Simulation summary

## CuAl3 [P42/n]
r2SCAN meta-GGA results
hyperbolic window width: 0.00 eV
average interband contribution to Im(ε) in the 800–2500 nm range: 84

## Co3SnB [#221]
r2SCAN meta-GGA results
color coordinate L*: 77
CIE a*: -5
CIELAB b* (+ yellow, − blue): 10
chroma in the CIE L*a*b* colour space: 12

## Mg4Au3 [#166]
r2SCAN meta-GGA results
shortest Mg–Au bond length: 2.72 Å

## Se2S [C2]
r2SCAN+rVV10 results
effective mass of electrons: 0.39 mₑ

## Li6HO(PO4) [#216]
r2SCAN shifted to the HSE06 gap results
direct-transition absorption onset at α = 10 × 10⁴ cm⁻¹: 5.95 eV
coefficient of direct absorption for 589 nm light: 0.00 per μm
photovoltaic efficiency limit of a 0.5 μm film from direct optical transitions: 0.0 %

## Mg3VI8 [#166]
r2SCAN with spin–orbit coupling results
magnetic anisotropy constant K: 0.0065 MJ/m³
anisotropy energy E_ani: 0.017 meV per magnetic atom

## Ca3In2 [#136]
r2SCAN meta-GGA results
ρλ product along the least favorable axis: 44.7 ×10⁻¹⁶ Ω m²
transport spin polarisation: 44 %

## Li2Ca [#227]
r2SCAN meta-GGA results
Li–Li nearest-neighbor distance: 3.11 Å
shortest Li–Ca bond length: 3.65 Å

## (NH4)4(H6TeO6)2(P4O12)·2H2O [#2]
r2SCAN+rVV10 results
average atomic basin volume of nitrogen from Bader analysis: 16.8 Å^3
average atomic basin volume of hydrogen from Bader analysis: 2.1 Å^3
average atomic basin volume of phosphorus from Bader analysis: 2.9 Å^3
average atomic basin volume of tellurium from Bader analysis: 8.4 Å^3
average atomic basin volume of oxygen from Bader analysis: 17.2 Å^3

## In6SnBi2 [#12]
r2SCAN+rVV10 results
cell volume per atom: 28.2 Å3/atom

## Ni2RhPt5 [Pbam]
r2SCAN meta-GGA results
nickel 3d density of states at the Fermi energy per eV per nickel atom: 1.65
rhodium 4d density of states at the Fermi energy per eV per rhodium atom: 1.40
platinum 5d density of states at the Fermi energy per eV per platinum atom: 0.89

## HoB6 [Pm-3m]
r2SCAN meta-GGA results
unscreened free-carrier plasma energy ħω_p: 5.97 eV
energy of the lowest-lying plasmon: 1.95 eV
optical transparency window width ΔE above the plasmon: 0.26 eV
solar absorptance of an opaque sample: 40 %
light transmittance τv of a 10 nm layer: 82 %
average interband contribution to Im(ε) in the 800–2500 nm range: 1.6

## Sr3Pt7Zn2 [#166]
r2SCAN meta-GGA results
E_f: -0.88 eV/atom

## Sc4Zn3Ge [R-3m]
r2SCAN meta-GGA results
color coordinate L*: 77
CIE a*: 0.00
CIELAB b* (+ yellow, − blue): 2
chroma in the CIE L*a*b* colour space: 2

## YPd9Sn2 [#123]
r2SCAN meta-GGA results
N(EF): 0.16 per eV per atom

## Mg2ZnAl [#8]
r2SCAN meta-GGA results
mean Bader charge on magnesium atoms: 1.46 e
mean Bader charge on zinc atoms: -1.55 e
mean Bader charge on aluminum atoms: -1.38 e